{"compound": "Cr2C (11-20) surface", "space_group": "R-3m", "system": "6.9 Å film", "method": "PBEsol", "E_surf [J/m2]": 3.74}
{"compound": "CrFe2Pt9", "space_group": "P4/mmm", "system": "neutral Cr on the Fe site, 48-atom cell, from the pure elements", "method": "r2SCAN", "remark": "not the ground state", "formation enthalpy [eV]": -0.17}
{"compound": "AgCu4 (110) surface", "space_group": "I4/mmm", "system": "7.5 Å film", "method": "GAM", "E_vac − EF [eV]": 4.23}
{"compound": "VAl2Cl8", "space_group": "C2/c", "system": "neutral missing Al atom, 44-atom cell", "method": "r2SCAN+D3(BJ)", "total spin magnetic moment of the cell [μ_B]": 9, "maximum spin magnetic moment on a single atom [μ_B]": 2.524}
{"compound": "Zr4NiP (101) surface", "space_group": "P4/mcc", "system": "4.1 Å film", "method": "PBEsol", "electronic density of states near the Fermi level (within about 0.2 eV) [states/eV per atom]": 1.063}
{"compound": "Pd2ZnIn2", "system": "(100) film, about 10 Å thick (on the ordered crystal's own axes)", "method": "r2SCAN", "E_vac − EF [eV]": 4.46}
{"compound": "DyPtGa (001) surface", "space_group": "Pnma", "system": "3.8 Å film", "method": "PBEsol", "theoretical VBM–CBM gap [eV]": 0.00}
{"compound": "SnSi3 (100) surface", "space_group": "Pmmn", "system": "6.0 Å film, hydrogen-capped", "method": "HISS+SOC", "theoretical VBM–CBM gap [eV]": 2.43}